a pair of neutral H and Rb atoms in vacuum (lowest electronic state found, classical scattering by the repulsive part of the potential, by centre-of-mass energy) was studied in scalar-relativistic Hartree-Fock (remark: not checked against measurements), where its momentum transfer cross-section σ_mt at a collision energy of 100 eV equals 1.10 Å², its momentum transfer cross-section σ_mt at a collision energy of 300 eV equals 0.460 Å², its momentum transfer cross-section σ_mt at a collision energy of 1000 eV equals 0.151 Å² and its momentum transfer cross-section σ_mt at a collision energy of 3000 eV equals 0.0479 Å².
Within scalar-relativistic LDA, a pair of neutral I and Ir atoms in vacuum (lowest electronic state found, classical scattering by the repulsive part of the potential, by centre-of-mass energy) (remark: not checked against measurements) is found to have a momentum transfer cross-section σ_mt at a collision energy of 100 eV of 5.63 Å², a momentum transfer cross-section σ_mt at a collision energy of 300 eV of 3.78 Å², a momentum transfer cross-section σ_mt at a collision energy of 1000 eV of 2.20 Å² and a momentum transfer cross-section σ_mt at a collision energy of 3000 eV of 1.24 Å².
a pair of neutral K and Xe atoms in vacuum (lowest electronic state found, classical scattering by the repulsive part of the potential, by centre-of-mass energy) was studied in scalar-relativistic r²SCAN (remark: not checked against measurements), where its momentum transfer cross-section σ_mt at a collision energy of 100 eV equals 5.35 Å², its momentum transfer cross-section σ_mt at a collision energy of 300 eV equals 3.04 Å², its momentum transfer cross-section σ_mt at a collision energy of 1000 eV equals 1.47 Å² and its momentum transfer cross-section σ_mt at a collision energy of 3000 eV equals 0.717 Å².
Within scalar-relativistic LDA, a pair of neutral Al and Ca atoms in vacuum (lowest electronic state found, classical scattering by the repulsive part of the potential, by centre-of-mass energy) (remark: not checked against measurements) is found to have a momentum transfer cross-section σ_mt at a collision energy of 100 eV of 3.30 Å², a momentum transfer cross-section σ_mt at a collision energy of 300 eV of 1.73 Å², a momentum transfer cross-section σ_mt at a collision energy of 1000 eV of 0.752 Å² and a momentum transfer cross-section σ_mt at a collision energy of 3000 eV of 0.324 Å².